## ZnSnS3 (R-3)
DFT-LDA results
mean atomic volume: 20.3 Å3/atom

## Ba4SSe3 (P4/mmm)
DFT-LDA results
remark: without LO-TO splitting
highest Γ-point phonon frequency: 198 1/cm

## W2P3 (P6_3/mmc)
rVV10 results
formation energy: -0.09 eV/atom

## KLi2Sb (Pmmn)
HSEsol results
calculated E_g: 1.48 eV

## SrThF6 (R-3)
DFT (r2SCAN) results
effective mass of electrons: 0.67 m₀

## ZnHg3TeSe3 (Cm)
DFT (r2SCAN) results
lowest Γ-point phonon frequency excluding acoustic modes (imaginary reported as negative): 18.17 1/cm

## Cs2PbCl4Br2 (I4/mmm)
DFT (r2SCAN) results
mean atomic volume: 34.4 Å3/atom

## ScPb (Cmcm)
DFT (PBEsol) results
mean atomic volume: 24.5 Å3/atom